Calculated properties

single gas-phase pair of neutral Ar and Mn atoms, lowest electronic state found, relative to the separate atoms
functional: scalar-relativistic LDA
remark: not checked against measurements
interatomic potential energy U(r) at r = 0.5 Å: 884.1 eV
interatomic potential energy U(r) at r = 0.6 Å: 515.7 eV
interatomic potential energy U(r) at r = 0.7 Å: 293.9 eV
interatomic potential energy U(r) at r = 0.8 Å: 169.5 eV
interatomic potential energy U(r) at r = 0.9 Å: 104.7 eV
interatomic potential energy U(r) at r = 1 Å: 69.37 eV